First-principles data

crystal, space group, system, theory, remark, work function φ [eV]
Ga2CO, P3m1, "(11-20) surface, 5.0 Å film", DFT (r2SCAN), doubtful, 5.10
MoIrCuAl6(100) surface, "I4mm, no. 107", 6.0 Å film, DFT-PBE, -, 4.33
AuAg3(0001) surface, "P6_3/mmc, no. 194", 9.4 Å film, DFT (LDA), -, 5.06
NbReSi, P-62m, "(10-10) surface, 17.8 Å film", RPBE, -, 4.03